Computed values

formula & space group & case & method & remark & result \\
\hline
In4Ga2PAs5 & C2 & +1.5% biaxial strain in the (001) plane, other dimensions held & SevenNet-0 (machine-learned potential) & - & energy difference ΔE with respect to the unstrained lattice 3.846 meV atom⁻¹; direction-averaged in-plane stress σ$_{ip}$ (positive for tension) 1.468 GPa \\
Ga3AlAs4 & R3m & +1% uniaxial strain along [1-100] & DFT (PBEsol) & - & energy difference ΔE with respect to the unstrained lattice 0.779 meV atom⁻¹; uniaxial stress σ (positive in tension) 1.099 GPa \\
baddeleyite (zirconia) & - & under biaxial strain of -2.25% in the (010) plane & rigid-ion Morse (force field) & - & energy difference ΔE with respect to the unstrained lattice 10.59 meV atom⁻¹; direction-averaged in-plane stress σ$_{ip}$ (positive for tension) -6.895 GPa \\
Co$_{6}$GeSi$_{5}$ & No. 25 & uniaxially strained by -2.25% along [001] & CHGNet 0.3.0 (machine-learned potential) & doubtful: it relaxed to a cell whose proportions differ from the given one's by over 8% & energy difference ΔE with respect to the unstrained lattice 1.006 meV atom⁻¹; uniaxial stress σ (positive in tension) -1.448 GPa \\
Co3Ni2Si10 & Immm & -3% biaxial strain in the (100) plane & SevenNet-l3i5 (machine-learned potential) & - & energy difference ΔE with respect to the unstrained lattice 16.18 meV atom⁻¹; direction-averaged in-plane stress σ$_{ip}$ (positive for tension) -7.147 GPa \\
TaNbAsP & No. 44 & under biaxial strain of -0.8% in the (100) plane & DFT (PBEsol) & - & energy difference ΔE with respect to the unstrained lattice 2.240 meV atom⁻¹; direction-averaged in-plane stress σ$_{ip}$ (positive for tension) -2.604 GPa \\
Hf$_{2}$ZrTiO$_{8}$ & No. 21 & under biaxial strain of +1.2% in the (001) plane & DFT (PBEsol) & - & energy difference ΔE with respect to the unstrained lattice 2.094 meV atom⁻¹; direction-averaged in-plane stress σ$_{ip}$ (positive for tension) 2.178 GPa \\
Al$_{4}$Se$_{3}$S & No. 156 & under biaxial strain of -1.5% in the (0001) plane & MACE-MPA-0+D3(BJ) (machine-learned potential) & - & energy difference ΔE with respect to the unstrained lattice 4.429 meV atom⁻¹; direction-averaged in-plane stress σ$_{ip}$ (positive for tension) -2.070 GPa \\
SnSiC$_{2}$ & No. 115 & under biaxial strain of +3% in the (110) plane & PBE+D3 & doubtful & energy difference ΔE with respect to the unstrained lattice 21.26 meV atom⁻¹; direction-averaged in-plane stress σ$_{ip}$ (positive for tension) 8.399 GPa \\
NbAs & I41md & +2% biaxial strain in the (110) plane, other dimensions held & DFT-LDA & - & energy difference ΔE with respect to the unstrained lattice 18.21 meV atom⁻¹; direction-averaged in-plane stress σ$_{ip}$ (positive for tension) 8.114 GPa \\
MnFeB$_{8}$ & No. 10 & +2.25% [100]/[010] shear strain & MACE-MPA-0 (machine-learned potential) & - & energy difference ΔE with respect to the unstrained lattice 2.301 meV atom⁻¹; shear stress 4.588 GPa \\
Ag$_{5}$LiF$_{6}$ & No. 164 & under biaxial strain of -3% in the (0001) plane & PET-MAD-S 1.6 (machine-learned potential) & - & energy difference ΔE with respect to the unstrained lattice 5.008 meV atom⁻¹; direction-averaged in-plane stress σ$_{ip}$ (positive for tension) -2.195 GPa \\
Si3Ge2C3 & Cmm2 & -0.75% biaxial strain in the (001) plane & GFN1-xTB (tight binding) & - & energy difference ΔE with respect to the unstrained lattice 1.123 meV atom⁻¹; direction-averaged in-plane stress σ$_{ip}$ (positive for tension) -1.678 GPa \\
Hf$_{3}$W$_{3}$C$_{5}$ & No. 8 & under biaxial strain of +0.5% in the (001) plane & PET-OMat-S (machine-learned potential) & - & energy difference ΔE with respect to the unstrained lattice 0.912 meV atom⁻¹; direction-averaged in-plane stress σ$_{ip}$ (positive for tension) 2.412 GPa \\
SnGeO$_{4}$ & No. 65 & under biaxial strain of +3% in the (001) plane & SevenNet-l3i5 (machine-learned potential) & - & energy difference ΔE with respect to the unstrained lattice 16.35 meV atom⁻¹; direction-averaged in-plane stress σ$_{ip}$ (positive for tension) 7.339 GPa \\
GdB12 & Fm-3m & +2% uniaxial strain along [110] & MACE-MPA-0 (machine-learned potential) & - & energy difference ΔE with respect to the unstrained lattice 3.581 meV atom⁻¹; uniaxial stress σ (positive in tension) 6.971 GPa \\
γ-Cu$_{5}$Zn$_{8}$ & - & +1% (001) biaxial strain, out-of-plane dimension fixed & DFT (PBE) & - & energy difference ΔE with respect to the unstrained lattice 1.685 meV atom⁻¹; direction-averaged in-plane stress σ$_{ip}$ (positive for tension) 2.354 GPa \\
InGa$_{2}$N$_{3}$ & No. 146 & +2.4% (0001) biaxial strain, out-of-plane dimension fixed & SevenNet-0 (machine-learned potential) & - & energy difference ΔE with respect to the unstrained lattice 16.71 meV atom⁻¹; direction-averaged in-plane stress σ$_{ip}$ (positive for tension) 8.003 GPa \\
SnHgSeTe & No. 25 & uniaxially strained by +4.5% along [010] & PET-OMat-S (machine-learned potential) & - & energy difference ΔE with respect to the unstrained lattice 11.27 meV atom⁻¹; uniaxial stress σ (positive in tension) 2.559 GPa \\
Ga2AlAs3 & Imm2 & +1% biaxial strain in the (001) plane & GFN1-xTB (tight binding) & - & energy difference ΔE with respect to the unstrained lattice 1.153 meV atom⁻¹; direction-averaged in-plane stress σ$_{ip}$ (positive for tension) 0.789 GPa \\
BaMg$_{2}$P$_{2}$ & No. 164 & under biaxial strain of +2.4% in the (10$\bar{1}$0) plane & AM05 & - & energy difference ΔE with respect to the unstrained lattice 9.658 meV atom⁻¹; direction-averaged in-plane stress σ$_{ip}$ (positive for tension) 2.502 GPa \\
galena (lead sulfide) & No. 225 & uniaxially strained by +1.2% along [111] & DFT (PBEsol) & - & energy difference ΔE with respect to the unstrained lattice 0.604 meV atom⁻¹; uniaxial stress σ (positive in tension) 0.652 GPa \\
TiSn3S4Se4 & C2/m & -2.4% uniaxial strain along [001] & PET-OMat-S (machine-learned potential) & - & energy difference ΔE with respect to the unstrained lattice 3.250 meV atom⁻¹; uniaxial stress σ (positive in tension) -1.753 GPa \\
TiNb$_{2}$N$_{3}$ & No. 71 & uniaxially strained by +2% along [001], zero transverse strain & MACE-MPA-0 (machine-learned potential) & - & energy difference ΔE with respect to the unstrained lattice 4.629 meV atom⁻¹; uniaxial stress σ (positive in tension) 6.837 GPa \\
Ag$_{3}$Pt & No. 221 & under biaxial strain of +1.5% in the (001) plane & PET-OMAD-S (machine-learned potential) & - & energy difference ΔE with respect to the unstrained lattice 2.244 meV atom⁻¹; direction-averaged in-plane stress σ$_{ip}$ (positive for tension) 1.487 GPa \\
InGa$_{2}$AlSb$_{4}$ & No. 25 & -2.4% (001) biaxial strain, out-of-plane dimension fixed & r2SCAN meta-GGA & - & energy difference ΔE with respect to the unstrained lattice 13.59 meV atom⁻¹; direction-averaged in-plane stress σ$_{ip}$ (positive for tension) -3.139 GPa \\
CdZnS$_{2}$ & No. 115 & under biaxial strain of +1% in the (110) plane & DFT (PBE) & - & energy difference ΔE with respect to the unstrained lattice 0.760 meV atom⁻¹; direction-averaged in-plane stress σ$_{ip}$ (positive for tension) 0.637 GPa \\
W$_{5}$Ge$_{3}$Si$_{7}$ & No. 42 & uniaxially strained by -1% along [100] & PET-MAD-S 1.6 (machine-learned potential) & - & energy difference ΔE with respect to the unstrained lattice 1.851 meV atom⁻¹; uniaxial stress σ (positive in tension) -4.290 GPa \\
WTe$_{2}$ (tungsten ditelluride) & - & isolated sheet, biaxially strained in plane by -0.8% & DFT (PBEsol) & - & energy difference ΔE with respect to the unstrained lattice 1.752 meV atom⁻¹; average in-plane stress (tensile positive) -0.955 N/m \\
wurtzite GaN & P63mc & -1.5% uniaxial strain along [0001], other dimensions held & r2SCAN meta-GGA & - & energy difference ΔE with respect to the unstrained lattice 3.189 meV atom⁻¹; uniaxial stress σ (positive in tension) -5.744 GPa \\
Cs$_{4}$MgAs$_{2}$Cl$_{12}$ & No. 166 & under biaxial strain of +0.5% in the (10$\bar{1}$0) plane & DFT (PBEsol) & - & energy difference ΔE with respect to the unstrained lattice 0.065 meV atom⁻¹; direction-averaged in-plane stress σ$_{ip}$ (positive for tension) 0.162 GPa \\
Sn$_{4}$Ge$_{3}$Si$_{5}$ & No. 8 & under biaxial strain of +2% in the (100) plane & DFT (PBEsol) & - & energy difference ΔE with respect to the unstrained lattice 6.493 meV atom⁻¹; direction-averaged in-plane stress σ$_{ip}$ (positive for tension) 1.908 GPa \\